r2SCAN+rVV10 shifted to the HSE06 gap predicts that monoclinic NH4VO2(SO4)·3H2O [P21] has a refractive index at long wavelengths of 1.69, an electronic permittivity of 2.85, a refractive index at 589 nm of 1.71, a birefringence at long wavelengths of 0.117, a birefringence at 589 nm of 0.126 and a Abbe number of 35. r2SCAN shifted to the HSE06 gap predicts that lead barysilite (Pb3Si2O7) has a refractive index at long wavelengths of 1.98, an electronic permittivity of 3.90, a refractive index at 589 nm of 2.03, a birefringence at long wavelengths of 0.008, a birefringence at 589 nm of 0.010 and a Abbe number of 24. In experiments on it, the refractive index is 2.05 (barysilite, at 589 nm, along c). r2SCAN+U shifted to the HSE06 gap predicts that Rb4U3Si4O17 [C2/m] has a refractive index at long wavelengths of 1.73, an electronic permittivity of 2.98, a refractive index at 589 nm of 1.77, a birefringence at long wavelengths of 0.138, a birefringence at 589 nm of 0.205 and an onset of direct absorption at 1 per μm of 2.78 eV. r2SCAN+U shifted to the HSE06 gap gives monoclinic Na3Fe2PdO6 [C2/m] a refractive index at long wavelengths of 2.15, an electronic permittivity of 4.64, a refractive index at 589 nm of 2.28, a birefringence at long wavelengths of 0.309, a birefringence at 589 nm of 0.387 and an onset of direct absorption at 1 per μm of 2.74 eV. r2SCAN+rVV10 shifted to the HSE06 gap predicts that monoclinic In2Ta3Cl9 [C2/m] has a refractive index at long wavelengths of 2.50, an electronic permittivity of 6.25, a refractive index at 589 nm of 2.87, a birefringence at long wavelengths of 0.016, a birefringence at 589 nm of 0.653 and an onset of direct absorption at 1 per μm of 1.82 eV. r2SCAN+U shifted to the HSE06 gap gives monoclinic FrCoVF6 [C2/m] a refractive index at long wavelengths of 1.54, an electronic permittivity of 2.38, a refractive index at 589 nm of 1.56, a birefringence at long wavelengths of 0.029, a birefringence at 589 nm of 0.030 and a Abbe number of 59. r2SCAN+rVV10 shifted to the HSE06 gap gives Nb3Se5Cl7 [P21/m] a refractive index at long wavelengths of 2.46, an electronic permittivity of 6.06, a refractive index at 589 nm of 2.69, a birefringence at long wavelengths of 0.182, a birefringence at 589 nm of 0.286 and an onset of direct absorption at 1 per μm of 2.44 eV. r2SCAN shifted to the HSE06 gap gives LiTl2Rh3F12 [R-3m] a refractive index at long wavelengths of 1.79, an electronic permittivity of 3.22, a refractive index at 589 nm of 1.84, a birefringence at long wavelengths of 0.044, a birefringence at 589 nm of 0.072 and a Abbe number of 20. r2SCAN shifted to the HSE06 gap gives hexagonal KAlGeO4 [P63] a refractive index at long wavelengths of 1.56, an electronic permittivity of 2.44, a refractive index at 589 nm of 1.58, a birefringence at long wavelengths of 0.015, a birefringence at 589 nm of 0.016 and a Abbe number of 61. r2SCAN+U shifted to the HSE06 gap predicts that monoclinic RbCe2Cl6 [C2/c] has a refractive index at long wavelengths of 1.96, an electronic permittivity of 3.82, a refractive index at 589 nm of 1.67, a birefringence at long wavelengths of 0.698, a birefringence at 589 nm of 0.032 and an onset of direct absorption at 1 per μm of 1.14 eV. r2SCAN+U+rVV10 shifted to the HSE06 gap gives monoclinic Na2Ag2MnCl6 [C2/m] a refractive index at long wavelengths of 1.81, an electronic permittivity of 3.27, a refractive index at 589 nm of 1.84, a birefringence at long wavelengths of 0.015, a birefringence at 589 nm of 0.019 and a Abbe number of 37. r2SCAN shifted to the HSE06 gap gives orthorhombic BiF3 [Pnma] a refractive index at long wavelengths of 1.85, an electronic permittivity of 3.43, a refractive index at 589 nm of 1.88, a birefringence at long wavelengths of 0.005, a birefringence at 589 nm of 0.004 and a Abbe number of 42. When BiF3 (phase not stated) is measured, the refractive index is 1.74 (at 589 nm). r2SCAN+rVV10 shifted to the HSE06 gap predicts that layered double perovskite Cs4CdSb2Cl12 has a refractive index at long wavelengths of 1.90, an electronic permittivity of 3.61, a refractive index at 589 nm of 1.97, a birefringence at long wavelengths of 0.006, a birefringence at 589 nm of 0.012 and a Abbe number of 16. r2SCAN shifted to the HSE06 gap predicts that SrBe6ON4 [C2/c] has a refractive index at long wavelengths of 2.00, an electronic permittivity of 4.01, a refractive index at 589 nm of 2.03, a birefringence at long wavelengths of 0.041, a birefringence at 589 nm of 0.046 and a Abbe number of 47. r2SCAN+rVV10 shifted to the HSE06 gap predicts that orthorhombic Rb2NaAgSe2 [Ibam] has a refractive index at long wavelengths of 2.13, an electronic permittivity of 4.54, a refractive index at 589 nm of 2.32, a birefringence at long wavelengths of 0.016, a birefringence at 589 nm of 0.057 and an onset of direct absorption at 1 per μm of 2.25 eV. r2SCAN shifted to the HSE06 gap gives rhombohedral ordered Cd0.5Zn0.5O [R3m] a refractive index at long wavelengths of 2.21, an electronic permittivity of 4.87, a refractive index at 589 nm of 2.23, a birefringence at long wavelengths of 0.053, a birefringence at 589 nm of 0.162 and an onset of direct absorption at 1 per μm of 1.41 eV.